According to rVV10, orthorhombic GaAlB$_{2}$Sb$_{4}$ (space group No. 25) has a calculated density of 4.707 g cm⁻³, a nearest-neighbor distance averaged over all atoms of 2.291 Å, a lattice parameter a of 4.079 Å, a cell parameter along the b axis of 7.110 Å, a lattice parameter c of 7.365 Å and an average Sb-site bond length (first coordination sphere) of 2.239 Å. According to DFT-PBE, orthorhombic InLi$_{3}$Se$_{2}$ (space group No. 67) (remark: doubtful: it includes the strain energy of another functional's geometry) has a formation energy per atom of -0.69 eV per atom.